Fe2SeTe (P4mm), -3.6% biaxial strain in the (001) plane, other dimensions held by r2SCAN+rVV10 → density of states within about 0.2 eV of the Fermi level 0.524 states/eV per atom, mean Fermi velocity 3.753 10⁵ m/s, spin polarisation near the Fermi level 49.62 %, largest spin moment on one atom 2.424 μB
tetragonal Ag6InSn (P4/mmm), under biaxial strain of +3% in the (001) plane by DFT (PBE) → density of states within about 0.2 eV of the Fermi level 0.315 states/eV per atom, mean in-plane stress, positive in tension 1.167 GPa
hexagonal Ga2Nb (P6/mmm) by optB86b-vdW → density of states within about 0.2 eV of the Fermi level 0.520 states/eV per atom, mean Fermi velocity 4.464 10⁵ m/s
tetragonal Br2ClCsSc (P4/mmm), +2.25% (110) biaxial strain, out-of-plane dimension fixed by DFT (PBEsol) → density of states within about 0.2 eV of the Fermi level 0.576 states/eV per atom, energy relative to the unstrained cell 6.597 meV/atom, mean in-plane stress, positive in tension 1.610 GPa
TaW2MoP4 (Pmm2), +3% uniaxial strain along [100], other dimensions held by DFT-LDA → density of states within about 0.2 eV of the Fermi level 0.419 states/eV per atom
rhombohedral Br3Li2 (R-3c), external pressure of 4 GPa by r2SCAN+D4 → density of states within about 0.2 eV of the Fermi level 0.897 states/eV per atom
SnGe2 (I4/mmm) by DFT (PBEsol) → density of states within about 0.2 eV of the Fermi level 0.513 states/eV per atom, mean Fermi velocity 12.12 10⁵ m/s, energy relative to the P3m1 structure 124.3 meV/atom
monoclinic Ni2PdPtSi4 (Pm) by vdW-DF2 → density of states within about 0.2 eV of the Fermi level 0.300 states/eV per atom
tetragonal CaLiMg2 (P4/mmm), +3.6% (001) biaxial strain, out-of-plane dimension fixed by SCAN → density of states within about 0.2 eV of the Fermi level 0.530 states/eV per atom, mean in-plane stress, positive in tension 1.815 GPa
cubic Ce3Ga (Pm-3m) by DFT (PBE) → density of states within about 0.2 eV of the Fermi level 2.955 states/eV per atom, mean Fermi velocity 1.479 10⁵ m/s
SnPtSe4 (C2/m) by optB88-vdW → density of states within about 0.2 eV of the Fermi level 0.058 states/eV per atom
orthorhombic B2FeNi (Imma), under biaxial strain of +1.5% in the (001) plane by DFT (PBEsol) → density of states within about 0.2 eV of the Fermi level 0.439 states/eV per atom, spin polarisation near the Fermi level -43.46 %, largest spin moment on one atom 0.834 μB, energy relative to the unstrained cell 5.379 meV/atom, mean in-plane stress, positive in tension 7.304 GPa
rhombohedral BiFe2O6Ti (R3), +3% (0001) biaxial strain, out-of-plane dimension fixed by DFT (PBEsol) (remark: doubtful: the average over energy may be far from the value at the Fermi level itself, and can even change the other way) → density of states within about 0.2 eV of the Fermi level 0.790 states/eV per atom
ReFeAs (P-62m) by DFT (PBEsol) → density of states within about 0.2 eV of the Fermi level 0.724 states/eV per atom, spin polarisation near the Fermi level 22.57 %, largest spin moment on one atom 0.341 μB
cubic BiO3Ti (Pm-3m) by DFT (PBEsol) → density of states within about 0.2 eV of the Fermi level 0.450 states/eV per atom
VPtTe4 (P2/m), at 6 GPa by DFT (PBEsol) → density of states within about 0.2 eV of the Fermi level 0.555 states/eV per atom, spin polarisation near the Fermi level 40.29 %, largest spin moment on one atom 1.425 μB
trigonal CGe3Si2 (P3m1), under biaxial strain of -0.5% in the (0001) plane by revPBE → density of states within about 0.2 eV of the Fermi level 0.080 states/eV per atom
cubic CuIrNiRu (F-43m) by vdW-DF-cx → density of states within about 0.2 eV of the Fermi level 1.207 states/eV per atom, mean Fermi velocity 1.958 10⁵ m/s
orthorhombic Au2NbZr (Amm2) by DFT (PBEsol) → density of states within about 0.2 eV of the Fermi level 1.092 states/eV per atom, mean Fermi velocity 2.786 10⁵ m/s
AlB2-type TaB2 (P6/mmm), +3.38% shear strain between [11-20] and [1-100] by DFT (PBEsol) → density of states within about 0.2 eV of the Fermi level 0.341 states/eV per atom, mean Fermi velocity 8.517 10⁵ m/s
cubic TaC (tantalum(IV) carbide) (F-43m) by LAK → density of states within about 0.2 eV of the Fermi level 0.303 states/eV per atom, mean Fermi velocity 7.873 10⁵ m/s
orthorhombic Co2PtSi6 (Immm) by DFT (PBEsol) → density of states within about 0.2 eV of the Fermi level 0.300 states/eV per atom
Cl2YZr, isolated sheet, strained +3.6% along both in-plane axes by DFT (PBE) → density of states within about 0.2 eV of the Fermi level 0.915 states/eV per atom, energy relative to the unstrained cell 21.57 meV/atom, mean in-plane stress, positive in tension 3.235 N/m
MoNbS4, isolated sheet by DFT (PBE) → density of states within about 0.2 eV of the Fermi level 0.484 states/eV per atom
trigonal HfN3VZr (P3m1), under biaxial strain of -2.4% in the (0001) plane by r2SCAN meta-GGA (remark: doubtful) → density of states within about 0.2 eV of the Fermi level 0.460 states/eV per atom, energy relative to the unstrained cell 17.44 meV/atom, mean in-plane stress, positive in tension -11.18 GPa
cubic CoAl (cobalt monoaluminide) (Pm-3m), keeping the RhAl lattice by DFT (PBEsol) → density of states within about 0.2 eV of the Fermi level 0.582 states/eV per atom, mean Fermi velocity 2.694 10⁵ m/s, largest spin moment on one atom 0.000 μB
hexagonal Co2CuNi (P-6m2) by r2SCAN meta-GGA → density of states within about 0.2 eV of the Fermi level 0.920 states/eV per atom, mean Fermi velocity 3.181 10⁵ m/s, spin polarisation near the Fermi level -70.08 %, largest spin moment on one atom 1.970 μB
cubic Ni3Zn (Pm-3m), keeping the Ni3Si lattice by DFT (PBEsol) → density of states within about 0.2 eV of the Fermi level 1.017 states/eV per atom, mean Fermi velocity 2.502 10⁵ m/s, spin polarisation near the Fermi level -36.32 %, shear modulus (Hill average) 87.40 GPa, Young's modulus (Hill average) 235.0 GPa, elastic constant C11 306.5 GPa
hexagonal AuCuSe4V2 (P-6m2), keeping the AuCuV2S4 lattice by DFT (PBE) → density of states within about 0.2 eV of the Fermi level 0.381 states/eV per atom
orthorhombic AuCuSn8 (C222) by DFT (PBEsol) → density of states within about 0.2 eV of the Fermi level 0.423 states/eV per atom
tetragonal In3PSb2 (I4/mmm), ε_[100] = -0.8%, uniaxial by DFT (PBE) → density of states within about 0.2 eV of the Fermi level 0.607 states/eV per atom, energy relative to the unstrained cell 0.217 meV/atom, uniaxial stress, positive in tension -0.344 GPa
rock salt indium mononitride by PBE+D4 → density of states within about 0.2 eV of the Fermi level 0.020 states/eV per atom